First-principles data

Al6PSb5 (space group Pmm2); DFT (PBEsol) (remark: without LO-TO splitting); highest Γ-point phonon frequency: 398 cm^-1
rocksalt TaC, -0.5% biaxial strain parallel to (110); DFT (r2SCAN); density of states within about 0.2 eV of the Fermi energy: 0.297 states/eV per atom; Fermi-surface average of v<sub>F</sub>: 10.01 10⁵ m/s; strain energy: 1.124 meV per atom; mean in-plane stress σ<sub>∥</sub> (positive = tensile): -3.362 GPa
ordered Si<sub>0.5</sub>Sn<sub>0.125</sub>Ge<sub>0.375</sub> (space group P1); HSEsol; ω<sub>max</sub>(Γ) of the simulation cell: 504.1 cm^-1; enthalpy of mixing ΔH<sub>mix</sub> from the C2/c end members SiGe and SiSn: 16.37 meV per atom
Cu1 La1 Si1 (space group P6<sub>3</sub>/mmc), ε_[11-20] = -4.5%, uniaxial; DFT (r2SCAN); density of states within about 0.2 eV of the Fermi energy: 0.615 states/eV per atom; strain energy: 17.49 meV per atom; applied uniaxial stress (σ > 0 for tension): -4.632 GPa
C2 Si1 Ti1 (space group R3m), ε_[0001] = -1%, uniaxial; rSCAN; strain energy: 1.356 meV per atom; applied uniaxial stress (σ > 0 for tension): -3.550 GPa
Ti4PtCu (space group Cmmm); DFT (r2SCAN); lattice parameter a: 4.314 Å; length of lattice vector b: 10.06 Å; lattice constant c: 4.309 Å; crystallographic density D<sub>x</sub>: 7.995 g/cc; average nearest-neighbor distance: 2.704 Å; average distance from Pt to its 12 nearest neighbors: 2.819 Å
Ga1 Mg2 Pt1 Sr1 (space group I4mm); MS2; volume: 23 A^3/atom
InAl3P2Sb2 (space group P3m1); DFT (r2SCAN); formation energy per atom: -0.4 eV per atom
C1 Ge2 Si1 (space group Pmm2), +3% biaxial strain parallel to (001); DFT (r2SCAN) (remark: doubtful: the k-mesh, or the interpolation on it, may be too coarse); lattice parameter a: 3.294 Å; length of lattice vector b: 3.879 Å; lattice constant c: 5.162 Å; crystallographic density D<sub>x</sub>: 4.667 g/cc; average nearest-neighbor distance: 2.097 Å; minimum distance from Si to its nearest neighbors: 1.927 Å
As4 Cu1 Ta2 (space group P-4m2); DFT (PBEsol); density of states within about 0.2 eV of the Fermi energy: 0.396 states/eV per atom; Hill shear modulus: 38.78 GPa; Young's modulus (Voigt–Reuss–Hill average): 106.0 GPa; second-order elastic constant C<sub>11</sub>: 184.5 GPa; second-order elastic constant C<sub>12</sub>: 136.6 GPa; second-order elastic constant C<sub>13</sub>: 101.8 GPa
CdZn3S2Se2 (space group Amm2); PET-OMat-S (machine-learned potential); formation energy per atom: -0.7 eV per atom
Ru1 Ta5 (space group P4/mmm); DFT (PBEsol); out-of-plane (c-axis) ρλ product: 17.23 10⁻¹⁶ Ω m²
Cu2 Ga3 (space group P-3m1), ε_[0001] = +2.25%, uniaxial; DFT (r2SCAN); volume: 15 A^3/atom
Cs1 Rb1 Se1 (space group P4<sub>2</sub>/mmc); hybrid DFT (HSE06); computed minimum direct band gap: 2.592 eV; hole effective mass (harmonic mean over directions): 1.978 mₑ
Nb1 Pt3 Ru6 Ta2 (space group C2/m), under an applied pressure of 8 GPa; DFT (r2SCAN) (remark: without LO-TO splitting); highest Γ-point phonon frequency: 250 cm^-1
Cu1 O2 P2 Y2 Zn1 (space group P-4m2), at the lattice parameters of Y<sub>2</sub>CuZnAs<sub>2</sub>O<sub>2</sub>; DFT (PBEsol); minimum optical phonon frequency ω<sub>min</sub> at the Γ point (imaginary modes negative): 41.49 cm^-1